First-principles data

BLYP gives the Mg_{Ti} defect in TiRhCo4 in F-43m, #216 (1 in 4) (remark: doubtful) a density of states within about 0.4 eV of the Fermi level of 1.289 states/eV per atom, a spin polarisation near the Fermi level of -60.16 %, a net spin moment of the cell of 25.51 μB and a largest spin moment on one atom of 1.567 μB.

HSE gives the Cu_{Ag} defect in MgY2Ag in Fm-3m, #225 (1 in 8) a density of states within about 0.4 eV of the Fermi level of 0.711 states/eV per atom.